Computed values

With PET-OMat-S (machine-learned potential), we obtain for TiTa$_{3}$Nb$_{2}$C$_{3}$ (space group Cm) a lowest zone-center optical phonon frequency (negative if imaginary) of 114.7 cm-1.

Calculations on WMo (space group Cmmm) ((100) in-plane biaxial strain of +0.8%) with LDA yield a lowest zone-center optical phonon frequency (negative if imaginary) of 142.1 cm-1.

Calculations on HfMoC (space group P31m) with PET-MAD-S 1.6 (machine-learned potential) yield a lowest zone-center optical phonon frequency (negative if imaginary) of 90.65 cm-1.

Calculations on Cu$_{2}$CdSnO$_{4}$ (space group C2/m) with MACE-MPA-0 (machine-learned potential) yield a lowest zone-center optical phonon frequency (negative if imaginary) of 65.78 cm-1.

With r²SCAN, we obtain for magnesium silicon phosphide (space group P3m1) (constrained to the MgSiAs$_{2}$ lattice) a lowest zone-center optical phonon frequency (negative if imaginary) of 103.1 cm-1.

With MACE-MPA-0+D3(BJ) (machine-learned potential), we obtain for Mg$_{3}$Zn$_{4}$O$_{7}$ (space group Imm2) a lowest zone-center optical phonon frequency (negative if imaginary) of 58.05 cm-1.

Calculations on InAuP$_{2}$ (space group P-4m2) with GGA-PBE yield a lowest zone-center optical phonon frequency (negative if imaginary) of 68.45 cm-1.

With PET-MAD-S 1.6 (machine-learned potential), we obtain for B20 CoSi (space group P213) a lowest zone-center optical phonon frequency (negative if imaginary) of 186.5 cm-1.

Calculations on InGa$_{2}$ScN$_{4}$ (space group P3m1) (uniaxial [0001] strain of -1%) with GGA-PBEsol yield a lowest zone-center optical phonon frequency (negative if imaginary) of 76.66 cm-1.

With r²SCAN, we obtain for K2TiF6 (space group P-3m1) a lowest zone-center optical phonon frequency (negative if imaginary) of 60.06 cm-1.

With r²SCAN, we obtain for Ge5Si (space group Imm2) (+1.5% biaxial strain in the (001) plane) a lowest zone-center optical phonon frequency (negative if imaginary) of 86.78 cm-1.

With r²SCAN, we obtain for GeSiC$_{2}$ (space group R3m) a lowest zone-center optical phonon frequency (negative if imaginary) of 175.7 cm-1.

With PET-OMAD-S (machine-learned potential), we obtain for PdB$_{3}$P$_{3}$ (space group Amm2) a lowest zone-center optical phonon frequency (negative if imaginary) of -38.74 cm-1.

Calculations on Ge$_{3}$Si$_{5}$ (space group Cm) with r²SCAN yield a lowest zone-center optical phonon frequency (negative if imaginary) of 87.09 cm-1.

With MACE-MPA-0 (machine-learned potential), we obtain for a 2D slab of iron selenide (uniaxial ε = +1% along the shortest lattice translation) a lowest zone-center optical phonon frequency (negative if imaginary) of 105.3 cm-1.

With GGA-PBE, we obtain for YSc$_{2}$GaN$_{4}$ (space group R3m) (constrained to the YSc$_{2}$InN$_{4}$ lattice) a lowest zone-center optical phonon frequency (negative if imaginary) of 25.11 cm-1, an ε$_{∞}$ (isotropic average) of 10.26 and an isotropically averaged refractive index n(λ → ∞) of 3.203.

With GGA-PBE, we obtain for Cd$_{2}$SeTe (space group R3m) ((0001) in-plane biaxial strain of +2%) a lowest zone-center optical phonon frequency (negative if imaginary) of 32.02 cm-1.

With GGA-PBE, we obtain for alpha-tungsten carbide ((0001) in-plane biaxial strain of -3%) a lowest zone-center optical phonon frequency (negative if imaginary) of 604.9 cm-1.

With PET-OMat-S (machine-learned potential), we obtain for SrAuAs (space group P6$_{3}$/mmc) ((10-10) in-plane biaxial strain of +1.5%) a lowest zone-center optical phonon frequency (negative if imaginary) of 43.99 cm-1.

Calculations on wurtzite boron nitride (+2.4% biaxial strain parallel to (0001), zero out-of-plane strain) with revPBE+D3 yield a lowest zone-center optical phonon frequency (negative if imaginary) of 483.1 cm-1.

With MACE-MPA-0 (machine-learned potential), we obtain for Li$_{2}$NiFeO$_{4}$ (space group I-4m2) a lowest zone-center optical phonon frequency (negative if imaginary) of 119.9 cm-1.

With SevenNet-0 (machine-learned potential), we obtain for NbSiC$_{2}$ (space group P6$_{3}$mc) (remark: doubtful: it relaxed to a cell whose proportions differ from the given one's by over 8%) a lowest zone-center optical phonon frequency (negative if imaginary) of 85.81 cm-1.

Calculations on Pb$_{2}$HfZrO$_{6}$ (space group I4mm) with SevenNet-0 (machine-learned potential) yield a lowest zone-center optical phonon frequency (negative if imaginary) of -58.88 cm-1.

With MACE-MPA-0 (machine-learned potential), we obtain for SnGeSeTe (space group R3m) (uniaxial [0001] strain of +3%) a lowest zone-center optical phonon frequency (negative if imaginary) of 54.23 cm-1.